DFT results

At the HSE06+BSE level, Ba3SiS4O (R3m) shows a binding energy of the lowest zero-momentum exciton of 0.515 eV and a RI at 589 nm (incl. excitons) of 2.371.
According to G0W0+BSE, cristobalite-type AsBO4 (I-4, #82) (+1.2% biaxial strain in the (110) plane) has a binding energy of the lowest zero-momentum exciton of 1.842 eV, a lowest bright exciton energy of 6.575 eV and a RI at 589 nm (incl. excitons) of 1.700. In the lab, unstrained AsBO4 (tetragonal, I-4) shows a refractive index of 1.68 (at 589 nm).